Computed values

We ran r2SCAN+rVV10 on Br₄Cs₂O₂Os [#139] and found that its electric field gradient Vzz at Cs is -4.45 ×10²¹ V/m², its EFG asymmetry (Cs) is 0.00, its magnitude of the Cs quadrupole coupling constant is 0.369 MHz, its highest Cs NQR frequency is 0.079 MHz, its electric field gradient Vzz at O is -9.15 ×10²¹ V/m² and its EFG asymmetry (O) is 0.00.

When intermetallic Sc₁₂Co₆Zn [#204] is calculated with r2SCAN, the mean atoms-in-molecules (AIM) charge on Sc is 1.24 e, the mean atoms-in-molecules (AIM) charge on Co is -1.87 e and the mean atoms-in-molecules (AIM) charge on Zn is -2.45 e.

When sodium beryllium bromide (Na₄BeBr₆) [#9] is calculated with r2SCAN+rVV10, the mean atoms-in-molecules (AIM) charge on Na is 0.87 e, the mean atoms-in-molecules (AIM) charge on Be is 1.69 e and the mean atoms-in-molecules (AIM) charge on Br is -0.86 e.

When tin molybdenum oxide (Sn₂MoO₆) [#136] is calculated with r2SCAN+U, the ⟨μ_spin(Mo)⟩ including induced moments is 2 μ_B.

We ran r2SCAN on intermetallic FeRu₅Ga₆ [#71] and found that its gallium 4p occupation number per atom is 2.1 and its band center ε_4p − EF of occupied Ga states is -4.22 eV.

When barium rhodium zinc germanide (BaRhZn₂Ge) [#123] is calculated with r2SCAN, the nearest-neighbour Rh–Ge distance is 2.37 Å, the nearest-neighbour Rh–Zn distance is 2.44 Å and the nearest-neighbour Ba–Zn distance is 3.40 Å.

We ran r2SCAN+rVV10 on NbSSe₂ [#11] and found that its V/N is 20.4 Å³ per atom.

We ran r2SCAN+rVV10 shifted to the HSE06 gap on C₁₈H₂₄FeN₁₄O₆ [#148] and found that its long-wavelength refractive index is 1.71, its ε_inf is 2.93, its n(589 nm) is 1.74, its long-wavelength refractive-index anisotropy is 0.023, its birefringence value (Δn) at λ = 589 nm is 0.029 and its Abbe number Vd is 28.

We ran r2SCAN+U on Tl₂Co(H₂P₂O₇)₂·2H₂O [#2] and found that its electric field gradient Vzz at Tl is -7.56 ×10²¹ V/m², its EFG asymmetry (Tl) is 0.36, its electric field gradient Vzz at Co is 9.38 ×10²¹ V/m², its EFG asymmetry (Co) is 0.72, its magnitude of the Co quadrupole coupling constant is 95.3 MHz and its highest Co NQR frequency is 19.3 MHz.

We ran r2SCAN on intermetallic Mg₁₄CuBi [#187] and found that its V/N is 22.0 Å³ per atom.

We ran r2SCAN on intermetallic Ta₂Mn₃Fe [#194] and found that its resistivity × MFP, worst axis is 26.1 ×10⁻¹⁶ Ω m².

When RaSr2F6 [I4/mmm] is calculated with r2SCAN, the fluorine 2p occupation number per atom is 5.8 and the DOS-weighted average of E − E_VBM over occupied F 2p states is -0.91 eV.

We ran r2SCAN on Hg2PuF8 [C2] and found that its net magnetization is 0.28 T.

We ran r2SCAN on the 193Ir Mössbauer parameters of intermetallic BaIr₂Sn₂ [#139] and found that its Ir Mössbauer isomer shift with respect to iridium metal is -1.00 mm/s.

When strontium gold antimonide (Sr₃Au₂Sb₂) [#12] is calculated with r2SCAN+rVV10, the CIELAB lightness L* is 65, the redness (a*) is 1, the b* coordinate in CIELAB colour space is -13 and the CIE 1976 a,b chroma is 13.

When rubidium potassium thallium chloride (Rb₃K₂TlCl₆) [#12] is calculated with r2SCAN+rVV10, the formation enthalpy is -2.10 eV/atom.